Calculated properties

GaN, Ga-site Rh, charge 0, spin 1, about C3v symmetry, nucleus: Ga with 4 N at 1.92 to 1.95 Å, 3.22 Å from the atom with the most spin, mean of 6 alike
functional: HSE06
quadrupole coupling eQVzz/h of ⁶⁹Ga: -5.74 MHz
field-gradient asymmetry η: 0.39
net spin on the atom (in its Voronoi cell): 0.010 electrons
net p spin on the atom (in its PAW sphere): 0.001 electrons
net d spin on the atom (in its PAW sphere): 0.006 electrons